{"compound": "Rh(acac)3 on Rh(111)", "system": "acac: acetylacetonate", "method": "r2SCAN+rVV10//rev-vdW-DF2", "remark": "the same calculation in rev-vdW-DF2 missed its lab check on binding energies; the slab's lower magnetic state isn't used", "adsorption free energy in the harmonic approximation at 200 °C and 10 Pa [eV]": -1.55, "adsorption free energy in the harmonic approximation at 300 °C and 10 Pa [eV]": -1.17, "adsorption free energy in the harmonic approximation at 400 °C and 10 Pa [eV]": -0.79}
{"compound": "RhF6/RhSi(011) (MnP-type, Si-terminated, axes b < a < c)", "method": "RPBE//rev-vdW-DF2", "remark": "the same calculation in rev-vdW-DF2 missed its lab check on binding energies", "adsorption free energy in the harmonic approximation at 200 °C and 10 Pa [eV]": -4.25, "adsorption free energy in the harmonic approximation at 300 °C and 10 Pa [eV]": -4.02, "adsorption free energy in the harmonic approximation at 400 °C and 10 Pa [eV]": -3.78}
{"compound": "Al(N(CH3)2)2(Me-amd) adsorbed on Al-terminated θ-CuAl2(001)", "system": "Me-amd: N,N'-dimethylacetamidinate", "method": "r2SCAN+rVV10//rev-vdW-DF2", "remark": "the same calculation in rev-vdW-DF2 missed its lab check on binding energies", "adsorption free energy in the harmonic approximation at 200 °C and 10 Pa [eV]": -0.91, "adsorption free energy in the harmonic approximation at 300 °C and 10 Pa [eV]": -0.50, "adsorption free energy in the harmonic approximation at 400 °C and 10 Pa [eV]": -0.10}
{"compound": "N(CH3)3 adsorbed on the Al-terminated (110) surface of γ-TiAl", "method": "r2SCAN+rVV10//rev-vdW-DF2", "remark": "the same calculation in rev-vdW-DF2 missed its lab check on binding energies; the slab's lower magnetic state isn't used", "adsorption free energy in the harmonic approximation at 200 °C and 10 Pa [eV]": 0.13, "adsorption free energy in the harmonic approximation at 300 °C and 10 Pa [eV]": 0.38, "adsorption free energy in the harmonic approximation at 400 °C and 10 Pa [eV]": 0.62}
{"compound": "Si-terminated hexagonal MoSi2(10-11) with adsorbed SiClI3", "method": "rev-vdW-DF2", "remark": "this method missed its lab check on binding energies", "adsorption free energy in the harmonic approximation at 200 °C and 10 Pa [eV]": 0.64, "adsorption free energy in the harmonic approximation at 300 °C and 10 Pa [eV]": 0.91, "adsorption free energy in the harmonic approximation at 400 °C and 10 Pa [eV]": 1.18}
{"compound": "CH3Cl adsorbed on Mo(321)", "method": "optB88-vdW//rev-vdW-DF2", "remark": "the same calculation in rev-vdW-DF2 missed its lab check on binding energies", "adsorption free energy in the harmonic approximation at 200 °C and 10 Pa [eV]": 0.21, "adsorption free energy in the harmonic approximation at 300 °C and 10 Pa [eV]": 0.43, "adsorption free energy in the harmonic approximation at 400 °C and 10 Pa [eV]": 0.64}
{"compound": "adsorbed HI on β-phase Mo2N(001) with a mixed Mo–N termination", "method": "RPBE//rev-vdW-DF2", "remark": "the same calculation in rev-vdW-DF2 missed its lab check on binding energies", "adsorption free energy in the harmonic approximation at 200 °C and 10 Pa [eV]": 0.90, "adsorption free energy in the harmonic approximation at 300 °C and 10 Pa [eV]": 1.12, "adsorption free energy in the harmonic approximation at 400 °C and 10 Pa [eV]": 1.33}
{"compound": "cyclo[CH(SiI3)CHCHCHCH](ads) on NiSi2(111), Si-terminated", "method": "rev-vdW-DF2", "remark": "this method missed its lab check on binding energies", "adsorption free energy in the harmonic approximation at 200 °C and 10 Pa [eV]": -0.09, "adsorption free energy in the harmonic approximation at 300 °C and 10 Pa [eV]": 0.24, "adsorption free energy in the harmonic approximation at 400 °C and 10 Pa [eV]": 0.56}
{"compound": "Si3H8 on the Si/Ti-terminated C54 TiSi2(131) surface (a < b < c setting)", "method": "r2SCAN+rVV10//rev-vdW-DF2", "remark": "the same calculation in rev-vdW-DF2 missed its lab check on binding energies", "adsorption free energy in the harmonic approximation at 200 °C and 10 Pa [eV]": -0.97, "adsorption free energy in the harmonic approximation at 300 °C and 10 Pa [eV]": -0.65, "adsorption free energy in the harmonic approximation at 400 °C and 10 Pa [eV]": -0.33}
{"compound": "SiI2 adsorbed on Si-terminated Mo3Si(110)", "method": "RPBE//rev-vdW-DF2", "remark": "the same calculation in rev-vdW-DF2 missed its lab check on binding energies; some starts fell apart, so it may be short-lived", "adsorption free energy in the harmonic approximation at 200 °C and 10 Pa [eV]": -0.47, "adsorption free energy in the harmonic approximation at 300 °C and 10 Pa [eV]": -0.21, "adsorption free energy in the harmonic approximation at 400 °C and 10 Pa [eV]": 0.05}
{"compound": "Co(tmeda)Cl2 adsorbed on Co(0001)", "system": "tmeda: tetramethylethylenediamine", "method": "optB88-vdW//rev-vdW-DF2", "remark": "the same calculation in rev-vdW-DF2 missed its lab check on binding energies; a bond is so stretched that an adsorbate may be little more than its pieces; some starts fell apart, so it may be short-lived", "adsorption free energy in the harmonic approximation at 200 °C and 10 Pa [eV]": -1.58, "adsorption free energy in the harmonic approximation at 300 °C and 10 Pa [eV]": -1.27, "adsorption free energy in the harmonic approximation at 400 °C and 10 Pa [eV]": -0.97}
{"compound": "SiH3CH3 adsorbed on Si-terminated PtSi(011) (axes b < a < c)", "method": "r2SCAN+rVV10//rev-vdW-DF2", "remark": "the same calculation in rev-vdW-DF2 missed its lab check on binding energies", "adsorption free energy in the harmonic approximation at 200 °C and 10 Pa [eV]": 0.72, "adsorption free energy in the harmonic approximation at 300 °C and 10 Pa [eV]": 0.92, "adsorption free energy in the harmonic approximation at 400 °C and 10 Pa [eV]": 1.12}
{"compound": "Ta(N(CH3)2)5 adsorbed on Si-terminated TaSi2(10-12)", "method": "r2SCAN+rVV10//rev-vdW-DF2", "remark": "the same calculation in rev-vdW-DF2 missed its lab check on binding energies", "adsorption free energy in the harmonic approximation at 200 °C and 10 Pa [eV]": 0.43, "adsorption free energy in the harmonic approximation at 300 °C and 10 Pa [eV]": 0.72, "adsorption free energy in the harmonic approximation at 400 °C and 10 Pa [eV]": 1.01}
{"compound": "Al/Ir-terminated IrAl(110) with adsorbed Al(CH3)ClF", "method": "optB88-vdW//rev-vdW-DF2", "remark": "the same calculation in rev-vdW-DF2 missed its lab check on binding energies", "adsorption free energy in the harmonic approximation at 200 °C and 10 Pa [eV]": -0.70, "adsorption free energy in the harmonic approximation at 300 °C and 10 Pa [eV]": -0.42, "adsorption free energy in the harmonic approximation at 400 °C and 10 Pa [eV]": -0.15}
{"compound": "surface-bound HI on aluminum-terminated Al3Ti(110)", "method": "optB88-vdW//rev-vdW-DF2", "remark": "the same calculation in rev-vdW-DF2 missed its lab check on binding energies; some starts fell apart, so it may be short-lived", "adsorption free energy in the harmonic approximation at 200 °C and 10 Pa [eV]": 0.69, "adsorption free energy in the harmonic approximation at 300 °C and 10 Pa [eV]": 0.90, "adsorption free energy in the harmonic approximation at 400 °C and 10 Pa [eV]": 1.10}
{"compound": "CH3CCH adsorbed on Si-terminated NbSi2(10-12)", "method": "optB88-vdW//rev-vdW-DF2", "remark": "the same calculation in rev-vdW-DF2 missed its lab check on binding energies", "adsorption free energy in the harmonic approximation at 200 °C and 10 Pa [eV]": -1.16, "adsorption free energy in the harmonic approximation at 300 °C and 10 Pa [eV]": -0.88, "adsorption free energy in the harmonic approximation at 400 °C and 10 Pa [eV]": -0.61}
{"compound": "RuO3 adsorbed on the Ru (10-15) facet", "method": "RPBE//rev-vdW-DF2", "remark": "the same calculation in rev-vdW-DF2 missed its lab check on binding energies", "adsorption free energy in the harmonic approximation at 200 °C and 10 Pa [eV]": -3.39, "adsorption free energy in the harmonic approximation at 300 °C and 10 Pa [eV]": -3.10, "adsorption free energy in the harmonic approximation at 400 °C and 10 Pa [eV]": -2.82}
{"compound": "CoCp(CO)2 adsorbed on Al/Co-terminated CoAl(110)", "method": "RPBE//rev-vdW-DF2", "remark": "the same calculation in rev-vdW-DF2 missed its lab check on binding energies; the program warned about an electronic state", "adsorption free energy in the harmonic approximation at 200 °C and 10 Pa [eV]": 0.17, "adsorption free energy in the harmonic approximation at 300 °C and 10 Pa [eV]": 0.46, "adsorption free energy in the harmonic approximation at 400 °C and 10 Pa [eV]": 0.75}
{"compound": "atomic Cl adsorbate/NiAl(110) (mixed Al/Ni termination)", "method": "optB88-vdW//rev-vdW-DF2", "remark": "the same calculation in rev-vdW-DF2 missed its lab check on binding energies", "adsorption free energy in the harmonic approximation at 200 °C and 10 Pa [eV]": -2.31, "adsorption free energy in the harmonic approximation at 300 °C and 10 Pa [eV]": -2.11, "adsorption free energy in the harmonic approximation at 400 °C and 10 Pa [eV]": -1.91}
{"compound": "surface-bound N(CH3)3 on aluminum-terminated RuAl(100)", "method": "rev-vdW-DF2", "remark": "this method missed its lab check on binding energies", "adsorption free energy in the harmonic approximation at 200 °C and 10 Pa [eV]": 0.30, "adsorption free energy in the harmonic approximation at 300 °C and 10 Pa [eV]": 0.55, "adsorption free energy in the harmonic approximation at 400 °C and 10 Pa [eV]": 0.80}
{"compound": "CO on a NiSi(010) surface terminated by both Ni and Si atoms (indexed with b < a < c)", "method": "rev-vdW-DF2", "remark": "this method missed its lab check on binding energies", "adsorption free energy in the harmonic approximation at 200 °C and 10 Pa [eV]": -0.10, "adsorption free energy in the harmonic approximation at 300 °C and 10 Pa [eV]": 0.13, "adsorption free energy in the harmonic approximation at 400 °C and 10 Pa [eV]": 0.35}
{"compound": "atomic I adsorbed on W(110)", "method": "optB88-vdW//rev-vdW-DF2", "remark": "the same calculation in rev-vdW-DF2 missed its lab check on binding energies", "adsorption free energy in the harmonic approximation at 200 °C and 10 Pa [eV]": -2.55, "adsorption free energy in the harmonic approximation at 300 °C and 10 Pa [eV]": -2.34, "adsorption free energy in the harmonic approximation at 400 °C and 10 Pa [eV]": -2.13}
{"compound": "AlH(CH3)I adsorbed on Al/Sc-terminated Al3Sc(111)", "method": "RPBE//rev-vdW-DF2", "remark": "the same calculation in rev-vdW-DF2 missed its lab check on binding energies; some starts fell apart, so it may be short-lived", "adsorption free energy in the harmonic approximation at 200 °C and 10 Pa [eV]": 0.22, "adsorption free energy in the harmonic approximation at 300 °C and 10 Pa [eV]": 0.49, "adsorption free energy in the harmonic approximation at 400 °C and 10 Pa [eV]": 0.75}
{"compound": "CH3NCCH2 adsorbed on Si-terminated IrSi(011) (axes b < a < c)", "method": "r2SCAN+rVV10//rev-vdW-DF2", "remark": "the same calculation in rev-vdW-DF2 missed its lab check on binding energies", "adsorption free energy in the harmonic approximation at 200 °C and 10 Pa [eV]": -1.59, "adsorption free energy in the harmonic approximation at 300 °C and 10 Pa [eV]": -1.29, "adsorption free energy in the harmonic approximation at 400 °C and 10 Pa [eV]": -0.99}
{"compound": "cyclo[CH(SiCl3)CHCHCHCH] adsorbed on Sc/Si-terminated ScSi(010) (axes c < a < b)", "method": "rev-vdW-DF2", "remark": "this method missed its lab check on binding energies; some starts fell apart, so it may be short-lived", "adsorption free energy in the harmonic approximation at 200 °C and 10 Pa [eV]": -0.59, "adsorption free energy in the harmonic approximation at 300 °C and 10 Pa [eV]": -0.31, "adsorption free energy in the harmonic approximation at 400 °C and 10 Pa [eV]": -0.03}
{"compound": "SiH3I on Si-terminated TiSi(210) (b < c < a setting)", "method": "rev-vdW-DF2", "remark": "this method missed its lab check on binding energies", "adsorption free energy in the harmonic approximation at 200 °C and 10 Pa [eV]": -0.53, "adsorption free energy in the harmonic approximation at 300 °C and 10 Pa [eV]": -0.27, "adsorption free energy in the harmonic approximation at 400 °C and 10 Pa [eV]": -0.01}
{"compound": "C2H6 adsorbate on the silicon-terminated (112) face of tetragonal-phase WSi2", "method": "optB88-vdW//rev-vdW-DF2", "remark": "the same calculation in rev-vdW-DF2 missed its lab check on binding energies", "adsorption free energy in the harmonic approximation at 200 °C and 10 Pa [eV]": 0.66, "adsorption free energy in the harmonic approximation at 300 °C and 10 Pa [eV]": 0.85, "adsorption free energy in the harmonic approximation at 400 °C and 10 Pa [eV]": 1.03}
{"compound": "BH2OCH(CH2N(CH3)2)(CH3) adsorbed at the (111) facet of Ni", "method": "rev-vdW-DF2", "remark": "this method missed its lab check on binding energies", "adsorption free energy in the harmonic approximation at 200 °C and 10 Pa [eV]": -0.45, "adsorption free energy in the harmonic approximation at 300 °C and 10 Pa [eV]": -0.17, "adsorption free energy in the harmonic approximation at 400 °C and 10 Pa [eV]": 0.11}
{"compound": "CH3OH adsorbed on Al-terminated Al3Ta(110)", "method": "r2SCAN+rVV10//rev-vdW-DF2", "remark": "the same calculation in rev-vdW-DF2 missed its lab check on binding energies", "adsorption free energy in the harmonic approximation at 200 °C and 10 Pa [eV]": 0.36, "adsorption free energy in the harmonic approximation at 300 °C and 10 Pa [eV]": 0.59, "adsorption free energy in the harmonic approximation at 400 °C and 10 Pa [eV]": 0.82}
{"compound": "cyclo[CH2CH2CH2CH2CH2] adsorbed on Ru/Si-terminated CsCl-type RuSi(110)", "method": "rev-vdW-DF2", "remark": "this method missed its lab check on binding energies", "adsorption free energy in the harmonic approximation at 200 °C and 10 Pa [eV]": 0.62, "adsorption free energy in the harmonic approximation at 300 °C and 10 Pa [eV]": 0.86, "adsorption free energy in the harmonic approximation at 400 °C and 10 Pa [eV]": 1.11}